- orthorhombic BeSiN2 (Pna2_1): r²SCAN+rVV10 density ρ 3.25 g/cm^3, signed distance to the hull of all other phases (positive above) -150 meV atom⁻¹, cohesive energy (E_coh) 6.03 eV/atom; vs experiment: density 3.24 g/cm³ (298 K, X-ray)